Computed values

reaction Ru(C6H6)(tmm)* → Ru(CH2C(CH)CH2)(C6H6)* + H* on Ru(0001) precovered with 10.1 O per nm², 1.59 nm² cell, tmm: trimethylenemethane / harmonic transition-state theory on rev-vdW-DF2 (remark: this method missed its lab check on clean surfaces' barriers; may be too fast, as any rise to the separated fragments isn't counted) / log10(kf/s⁻¹) at 200 °C: 3.1 / log10(kf/s⁻¹) at 300 °C: 4.9 / log10(kf/s⁻¹) at 400 °C: 6.2
the reaction Rh(EtCp)(chd)* → Rh(cyclo[CH2CHCHCHCHCH])(EtCp)* + H* on Rh(211) precovered with 7.9 NH per nm², 1.78 nm² cell, chd: 1,3-cyclohexadiene / harmonic transition-state theory on rev-vdW-DF2 (remark: this method missed its lab check on clean surfaces' barriers; may be too fast, as any rise to the separated fragments isn't counted) / log10(kf/s⁻¹) at 200 °C: -3.2 / log10(kf/s⁻¹) at 300 °C: -0.5 / log10(kf/s⁻¹) at 400 °C: 1.5 / log10(reaction probability per collision from the gas) at 300 °C, site blocking by the layer ignored: -9.6